## Ta2MoZnGa (Pmc21)
r²SCAN results
remark: doubtful: the cell and its end members may not have kept one structure
energy of mixing from Ta2MoGa2 and Ta2MoZn2 in the P4/mbm structure: -36.44 meV/atom